1. Cr2 Cs1 F6 Rb1 (P4/m): r²SCAN magnetic moment per atom 0.00 μ_B/atom
2. B6 Co21 Sb2 (Fm-3m): r²SCAN (remark: the magnetic order is undecided) magnetic moment per atom 0.86 μ_B/atom
3. F4 Lu2 O2 Sr1 (P-3m1): HSE calculated bandgap energy 6.48 eV
4. CoWN2 (P63/mmc): r²SCAN largest atom-resolved magnetic moment 2.46 μ_B, E(lowest non-FM order) − E(FM) -9 meV per magnetic atom
5. Al2 Cs1 F7 (Cmcm): r2SCAN+rVV10 theoretical density 3.89 g/cm3, E_compound − E_competing phases 15 meV atom⁻¹, cohesive energy (E_coh) 5.22 eV atom⁻¹
6. simple hexagonal Si (P6/mmm): GGA-PBE formation energy per atom 0.30 eV atom⁻¹
7. B4 Ti1 V1 (P6/mmm): r²SCAN elastic shear modulus 262.3 GPa, modulus of elasticity in tension 598 GPa
8. Ba1 Mg5 Sb4 (P-3m1): DD-r2SCANH with spin-orbit coupling calculated bandgap energy 0.96 eV
9. As2 Pt1 Si2 (C2): r2SCAN+rVV10 volume 18.1 Å^3/atom
10. CuTaMoS4 (Pmma): GGA-PBE formation energy per atom -0.79 eV atom⁻¹
11. Al1 B4 V1 W2 (Pmmm), spin-restricted: r²SCAN theoretical density 10.30 g/cm3, cohesive energy (E_coh) 6.60 eV atom⁻¹, D(E_F) 0.25 per eV per atom
12. N2 S3 Sc4 (C2/c): DD-r2SCANH energy by which the lowest direct gap exceeds the band gap with the DD-r2SCANH functional 0.11 eV
13. Al1 Mn1 Ni6 (P4/mmm): r²SCAN theoretical density 8.14 g/cm3, E_compound − E_competing phases 8 meV atom⁻¹, cohesive energy (E_coh) 4.65 eV atom⁻¹, D(E_F) 0.49 per eV per atom
14. Cs2CrTiN4 (F-43m): the RPA on formation and cohesion (on PBEsol's orbitals) (remark: from hcp Ti) RPA formation energy -0.64 eV atom⁻¹
15. Cd1 F4 V1 (P2/c): r2SCAN+U largest atom-resolved magnetic moment 2.28 μ_B, magnetisation μ_0M 0.00 T, E(lowest non-FM order) − E(FM) -2 meV per magnetic atom
16. Cs1 F6 Sn1 V1 (Imma): r2SCAN+U theoretical density 4.32 g/cm3, E_compound − E_competing phases 45 meV atom⁻¹